Compound & Space group & System & Method & Remark & Calculated band gap [eV] & observed \\
\hline
NpAl2 & P6/mmm, hexagonal & - & HSE12s & - & 0.0 & NpAl2 (MgCu2 type, Fd-3m): band gap = 0 eV (metallic, no gap) \\
ordered TiSi0.5Ge0.5 & Pmc21, orthorhombic & superlattice period 1 + 1 & GGA-PBEsol & - & 0.0 & - \\
FeReAu2Ga4 & Pmm2, orthorhombic & superlattice period 1 + 1 & HISS & - & 0.0 & - \\
MnMoCo2Ni4 & P4/mmm, tetragonal & superlattice period 1 + 1 & PBEsol+SOC & - & 0.0 & - \\
ordered Zr0.5Ti0.5TaCo & Cmmm, orthorhombic & superlattice period 1 + 1 & GGA-PBEsol & - & 0.0 & - \\
PdAl2 & Fm-3m, cubic & - & MS2 & - & 0.0 & - \\
BaCaSi4 & P6/mmm & 1 + 1 superlattice & HSE & - & 0.0 & - \\
AlGaN2 & P3m1 & 3 + 3 superlattice & HSE & - & 4.0 & - \\
Ir4Co3Ni3 & Pmmn & 2 + 2 superlattice & GGA-PBEsol & - & 0.0 & - \\
TaNbPt & Fmmm, orthorhombic & - & HSE & - & 0.0 & - \\
TiW2Mn & P4/nmm, tetragonal & - & LDA & - & 0.0 & - \\
V5Cu & P4/mmm, tetragonal & - & r²SCAN & - & 0.0 & - \\
RbCuC2 & P42/mmc, tetragonal & - & HSE & - & 3.3 & - \\
KAu2P & I-42d, tetragonal & - & HSE & doubtful & 1.5 & - \\
ordered YSi0.5Ge0.5 & Amm2, orthorhombic & superlattice period 3 + 3 & GGA-PBEsol & - & 0.0 & - \\
Ni2SnTe2 & - & sheet, two layers, turned 180°, Te over Sn & TM & - & 0.0 & - \\